First-principles data

- ordered Ga0.75Al0.25P [P-43m], Sb_Al defect, ordered alloy: hybrid DFT (HSE06) shortest Sb–P separation, defect charge +2 2.47 Å, displacement of Sb from the lattice site in charge state +2 0.00 Å, shortest Sb–P separation, defect charge 0 2.58 Å, displacement of Sb from the lattice site in charge state 0 0.24 Å
- H-decorated V_O near the interface between the (001) face of monoclinic HfO2 and amorphous SiO2, interface 1, 2.5 Å deep in the monoclinic HfO2: DFT (r2SCAN) (remark: one site in one model; a metastable level in HSE06; a nearby site is lower; a lower state of another sort isn't counted; the same calculation in HSE06 missed its lab check) trap level Et(+1/0) above EV of monoclinic HfO2 3.88 eV
- an N vacancy with added 2 H near the interface of Si3N4 on the polar faces of GaN, 5.1 Å into the amorphous Si3N4 from interface 1, the Ga face, (0001), of GaN against Si3N4: hybrid DFT (HSE06) (remark: one site in one model; the passivant doesn't stay bonded at the defect) net spin moment of the cell at charge +1 0.00 μB
- gas-phase insertion reaction of SiCl2 with NiCl2 giving Ni(SiCl3)Cl: ωB97X-D3(BJ) (remark: spin-contaminated) activation entropy at 298 K and 1 bar relative to the separated reactants on the singlet surface -159.4 J/(mol K), vibrational zero-point component of Δ‡H on the singlet PES referenced to the separated reactants 2.1 kJ mol⁻¹
- AlH3(N(CH3)3) adsorbed on Al/Ir-terminated IrAl(110) precovered with 6.8 Cl per nm², cell cross-section 1.02 nm^2: rev-vdW-DF2 (remark: it may split as it lands) closest Al(ads)–Ir(surf) contact 2.50 Å, shortest adsorbate-surface Al-Al bond length 2.53 Å, closest H(ads)–Al(surf) contact 1.82 Å, closest H(ads)–Ir(surf) contact 1.65 Å, Al–N bond length in the adsorbate 2.01 Å, C–N bond length in the adsorbate 1.50 Å
- biaxially strained (+3.0%) clean Si(001)-(2×1), reaction In (second layer) + Si (top layer) → In (top layer) + Si (second layer) (direct exchange between the top two layers; the two bonded atoms swap places directly, with no adatom or vacancy to help), periodic surface cell, 2.51 nm²: transition-state theory on HSE06-D3(BJ)//r2SCAN+rVV10 (remark: not checked against measurements; a bare dimer is flat rather than buckled in some state; its electronic state is in doubt; on this stretched face a flat dimer may be lower; this method's largest rise lies between other states) log10(k/s⁻¹) at 400 °C 4.4, log10(k/s⁻¹) at 600 °C 6.5, log10(k/s⁻¹) at 800 °C 7.8, log10(k/s⁻¹) at 1000 °C 8.7
- short-circuited metal-insulator-metal stack (metal: Mo(110), insulator: wurtzite Al0.67Sc0.33N(0001)), 8 cation planes thick, ordered alloy with zigzag chains of the rarer cation, bcc Mo strained to fit the film, abrupt single-domain model, with Hf in place of all the outermost cations at its top interface, polarized toward the top interface: RPBE on r2SCAN+rVV10 geometries (remark: the same calculation in HSE06 missed its lab check) electron SBH at the interface on the tail side of the polarization vector 0.75 eV, electron Schottky barrier height with polarization pointing toward the interface 0.85 eV, hole SBH at the interface on the tail side of the polarization vector 2.14 eV, depth of the valence-band maximum below the electrode Fermi level (P toward the interface) 2.04 eV
- six-coordinated surface site of ScF3(100), reaction Sc* + 3 F* + CH3OH(g) → Sc vacancy + ScF2(OCH3)(g) + HF(g) at a top Sc atom (originally bonded to 6 F), 1.62 nm^2 surface supercell: rev-vdW-DF2//r2SCAN+rVV10 (remark: r2SCAN+rVV10 missed its lab check on which materials etch; includes a rearrangement of the surface; the vacancy's form may be peculiar to r2SCAN+rVV10) overall energy of reaction per atom etched 4.81 eV